[r²SCAN+rVV10//rev-vdW-DF2] reaction CoCp(CO)2(g) + 6 O2(g) → Co(s) + 7 CO2(g) + 5/2 H2(g) (remark: this method missed its lab check, putting depositions too far uphill): ZPE-uncorrected reaction energy (electronic energies only) = -24.76 eV, free energy change of the reaction at 200 °C, 1 bar of each gas = -26.11 eV, free energy change of the reaction at 300 °C, 1 bar of each gas = -26.34 eV, free energy change of the reaction at 400 °C, 1 bar of each gas = -26.58 eV
[optB88-vdW//rev-vdW-DF2] reaction Sc(N(CH3)2)3(g) + 3/2 Si2Cl6(g) → ScSi(s) + 2 SiCl4(g) + 3 CH3NCH2(g) + H2(g) + HCl(g) (remark: this method missed its lab check, putting depositions too far uphill): ZPE-uncorrected reaction energy (electronic energies only) = 3.63 eV, free energy change of the reaction at 200 °C, 1 bar of each gas = 0.25 eV, free energy change of the reaction at 300 °C, 1 bar of each gas = -0.34 eV, free energy change of the reaction at 400 °C, 1 bar of each gas = -0.94 eV